Simulation summary

When CdV2S6 (C2/m) (keeping the MnV2S6 lattice) is calculated with rev-vdW-DF2, the computed Eg is 0.00 eV.
We ran HSE06 hybrid DFT on MgGaAlS3Se (Cm) and found that its configurational energy (P1 ordering taken as zero) is 17.64 meV per atom.
When BaAu2 (P6/mmm) is calculated with HSE06 hybrid DFT, the density of electronic states g(E) within roughly 0.2 eV on either side of the Fermi level is 0.262 states/eV per atom and the ⟨vF⟩ is 8.315 10⁵ m/s.
When ZnSnSeTe (P3m1) is calculated with r2SCAN+rVV10, the density ρ is 5.543 g/cc, the ⟨dNN⟩ is 2.657 angstrom, the lattice parameter a is 4.116 angstrom, the c-axis lattice parameter is 15.95 angstrom and the mean distance d_avg of the 4 nearest atoms from the Zn site is 2.558 angstrom.